DFT results

crystal & space group & case & method & remark & result \\
\hline
aqueous equilibrium [Bi(NH3)2(H2O)6]³⁺ ⇌ [Bi(NH3)2(OH)(H2O)3]²⁺ + 2 H2O + H⁺ & - & - & r2SCAN-D4/SMD//B3LYP-D4 with no outer waters and a literature proton hydration energy & the same calculation in ωB97M-V/SMD missed its lab check; the method's mean absolute error on like measurements is 4.0 log units & negative base-10 logarithm of the acid dissociation constant at 25 °C -2.3 \\
In-Ga-Zn oxide (amorphous, 1:1:2 metal atomic ratio) & - & Ga atom (bonded to 4 O; 3.44 Å from the defect) at an O vacancy holding one H (charge -1; as H on metal; the missing O was bonded to 1 In and 2 Zn; nearest metals Zn at 1.6 Å, Zn at 1.9 Å, In at 2.0 Å, Zn at 3.0 Å and Zn at 3.1 Å) & r²SCAN & such values missed their lab check; a learned potential made the glass; it may ionize in a larger cell; metals trap two of the electrons, and in HSE06 such forms are almost never as stable as charge +1 & C_Q(⁷¹Ga) 15.2 MHz; quadrupole asymmetry parameter η 0.41 \\
methylated amorphous SiO$_2$ with 2.8 Si-CH$_3$/nm² and 1.4 OH/nm² (model of SiOCH) & - & Si2Cl6 adsorbed, 1.45 nm² cell & r2SCAN+rVV10 & one patch of a glass that a learned potential made; the slab may have a lower form & d$_{min}$(Cl_molecule–H_surface) 2.60 Å; total Bader charge of the adsorbed molecule 0.02 e \\
bare W(110) & - & ordered monolayer of the thiol C11H24S (R-SH → RS* + ½ H2, R = undecyl), 3.54 molecules per nm², 1 per cell & rev-vdW-DF2 & this kind of calculation missed its lab check; such tilts were far too large & polar angle of the tail axis measured from the substrate normal 51 degrees \\
gas-phase protolysis Rh(cod)Cp + HCOOH → Rh(HCOO)(cod) + CpH & - & cod: 1,5-cyclooctadiene & ωB97X-D3(BJ) & - & ΔS$_{rxn}$ at 298 K and 1 bar 4.0 J/(mol K); zero-point vibrational energy contribution to the heat of reaction -3.3 kJ mol⁻¹ \\
amorphous In-Ga-Zn oxide (In:Ga:Zn = 1:3:2) & - & Ga atom (bonded to 4 O; 3.69 Å from the defect) at an O vacancy holding one H (charge +1; as H on metal; the missing O was bonded to 2 Ga and 1 Zn; nearest metals Ga at 1.9 Å, Zn at 1.9 Å, Ga at 2.4 Å, Ga at 3.7 Å and Zn at 3.9 Å) & LAK on r2SCAN geometries & such values missed their lab check; a learned potential made the glass & C_Q(⁷¹Ga) -24.6 MHz \\
an O vacancy near the interface of amorphous HfO2 on amorphous In2O3 & - & 0.5 Å into the amorphous In2O3 from interface 2, at a site bonded to 1 Hf + 2 In & r²SCAN & one site in one model; one charge is only metastable; a nearby site is lower; a lower state of another sort isn't counted; not converged with the cell's size; a lower structure may be missing; the same calculation in HSE06 missed its lab check & ε(+2/+1) − E$_{VBM}$, a-In$_2$O$_3$ 2.50 eV \\
clean Ru(0001) surface & - & reaction RuCpEt(CO)2 → C9H9O2Ru* + H* (by C-H scission; RuCpEt(CO)2 = dicarbonyl(cyclopentadienyl)(ethyl)ruthenium) at a full inhibitor layer of acetic acid (bound by AcOH → C2H3O2* + ½ H2; 7.6 per nm²), 1.57 nm² cell, gas at 10 Pa & transition-state theory on optB88-vdW//r2SCAN+rVV10 & not checked against measurements; from a constrained structure, not a true saddle; the inhibitors move aside, over an unknown barrier; with estimated vibrations & log10 of the rate constant from the adsorbed state in s⁻¹ at 250 °C -24.6 \\
reaction Ir(EtCp)(cod)* → Ir(cod)* + (EtCp)* on Ir(111) precovered with 5.6 NH per nm² & - & 1.61 nm² cell, cod: 1,5-cyclooctadiene & harmonic transition-state theory on optB88-vdW//rev-vdW-DF2 & the same calculation in rev-vdW-DF2 missed its lab check on clean surfaces' barriers; the layer has a lower arrangement that the search missed; the layer rearranges into a higher form than its reference, and a lower one may exist; the search may have missed a lower arrangement of the layer; the path may rise further; only an estimate, as no saddle converged; may be too fast, as any rise to the separated fragments isn't counted & log10 k$_{fwd}$ (s⁻¹) at 200 °C -8.4; log10 k$_{fwd}$ (s⁻¹) at 300 °C -4.8; log10 k$_{fwd}$ (s⁻¹) at 400 °C -2.2; log10 of the unblocked reaction probability per gas-surface encounter at 300 °C (no blocking by the layer) -11.7 \\
single Mo adatom on monolayer WS$_2$ & - & - & HSE06//r2SCAN+rVV10 & the same calculation in r2SCAN+rVV10 missed its lab check on barriers; functionals disagree on its spin & lowest hopping diffusion barrier 0.024 eV \\
tetragonal (P42/nmc) Hf$_{0.5}$Zr$_{0.5}$O$_2$:Y with Y at a cation-site fraction of 6.25% and compensating V_O at an O-site fraction of 1.56% & - & clamped to the polar phase's (001) plane at 0% biaxial strain, in its own lowest orientation, one quasi-random Hf15Zr15Y2O63 cell & r2SCAN+rVV10 & the tetragonal cell is distorted, and is tetragonal only on average & cell volume divided by the number of cation sites 33.87 Å^3; in-plane film stress, averaged over the two in-plane directions (tensile > 0) 1.2 GPa \\
amorphous indium-gallium oxide (1:2 In:Ga) & - & O atom (bonded to 2 In and 1 Ga; 2.55 Å from the defect) at an O vacancy holding one H (charge -1; as H on metal; the missing O was bonded to 2 In and 2 Ga; nearest metals Ga at 1.9 Å, Ga at 2.4 Å, In at 2.5 Å, In at 2.6 Å and In at 2.7 Å) & r²SCAN & such values missed their lab check; a learned potential made the glass; metals trap two of the electrons, and in HSE06 such forms are almost never as stable as charge +1 & nuclear quadrupole coupling constant C_Q of ¹⁷O 5.43 MHz; quadrupole asymmetry parameter η 0.33 \\
hexagonal Ta$_2$V$_3$Si & P6$_3$/mmc, no. 194 & r2SCAN structure & PBEsol + Boltzmann transport with a constant mean free path & the same calculation in r2SCAN missed its lab check & ordinary Hall coefficient R$_0$ at 295 K in a weak field parallel to a (negative for electron-like carriers) 2.94 ×10⁻¹⁰ m³/C; ordinary Hall coefficient R$_0$ in the low-field limit (T = 295 K, H ∥ c, negative for electrons) -2.61 ×10⁻¹⁰ m³/C; directional mean of the ordinary Hall coefficient for ω$_{cτ}$ ≪ 1 at 295 K (R$_H$ < 0 for electrons) 1.09 ×10⁻¹⁰ m³/C \\
Cu$_2$O(100) with bridging OH at an areal density of 5.6/nm², standing in for copper's native oxide & - & reaction Ru(tmm)(CO)3 → Ru(tmm)(CO)2* + CO (Ru(tmm)(CO)3 = tricarbonyl(trimethylenemethane)ruthenium) at a full inhibitor layer of 3-hexyne (bound by hexyne + H* → C6H11*; 2.8 per nm²), less one molecule per cell,, 1.43 nm² cell & HSE06-D3(BJ)//r2SCAN+rVV10 & not checked against measurements & E$_{TS}$ − E(separated reactants) 1.36 eV; activation barrier from the adsorbed state 2.26 eV; change in transition-state energy due to the inhibitor (inhibited − uninhibited, most favorable site on each) 0.34 eV; ΔE$_{rxn}$ (separated reactants → adsorbed products) 0.93 eV; reaction energy from the separated reactants to the separated products 1.26 eV \\
gas-phase reaction CH3CH2CHCH2 → CH2CHCH2 + CH3 & - & - & a collision-limit estimate on ωB97M(2)//PBE0-D3(BJ) with Lindemann falloff & not checked against measurements & log10 of the upper limit to the rate constant in s⁻¹ at 300 °C in 100 Pa of N$_2$ -10.7 \\
monoclinic ZrO$_2$ & - & F$_\text{i}$ center, charge -1, atom: F with 3 Zr at 2.18 to 2.44 Å and 6 O at 2.28 to 2.62 Å, part of the defect & r2SCAN ΔSCF & such values missed their lab check, which had only other elements & F 1s XPS chemical shift vs. F on the O site (q = +1) -1.95 eV; F 1s initial-state CLS vs. F_O (q = +1) -1.76 eV; final-state relaxation contribution to the F 1s BE shift (reference: F on the O sublattice at charge +1) -0.19 eV \\